First-principles data

Compound  Symmetry  Case  Method  Mean distance to the nearest neighbour [Å]  Distance between the film's outermost nuclei [Å]  Shortest distance between two atoms [Å]
Al3 Ni2 Rh1(110) surface  P4/mmm  d_slab = 12.3 Å  DFT (r2SCAN)  2.465  10.44  2.386
F6 Ra1 Rh1(11-20) surface  R-3m  d_slab = 11.4 Å  DFT (r2SCAN)  2.027  10.24  1.877